Simulation summary

Crystal  Space group  Theory  Remark  E$_{form}$ [eV per atom]  experiment
Al$_3$FeCo$_2$Ni$_2$  I4mm, tetragonal  revPBE  doubtful: it includes the strain energy of another functional's geometry  -0.47  -
ordered Al$_{0.75}$In$_{0.25}$N  Cm, monoclinic  PBEsol  -  -1.07  -
ordered GaSe$_{0.875}$S$_{0.125}$  P3m1, trigonal  LDA  -  -0.59  -
ordered SnS$_{0.5}$Te$_{1.5}$  P2/m, monoclinic  PET-OMAD-S (machine-learned potential)  doubtful: it includes the strain energy of another functional's geometry  -0.16  -
YSc$_2$In$_2$N$_5$  I4mm, tetragonal  PBEsol  -  -1.09  -
Ge$_2$BiSb$_3$Te$_5$Se$_3$  Cm, monoclinic  optB88-vdW  doubtful: it includes the strain energy of another functional's geometry  -0.07  -
Sc$_5$InN$_6$  C2/m, monoclinic  PBEsol  -  -1.71  -
MgSiO3  C2/m  MACE-MPA-0+D3(BJ) (machine-learned potential)  -  -2.84  MgSiO3 (phase not stated): formation enthalpy -1548 kJ/mol (298 K)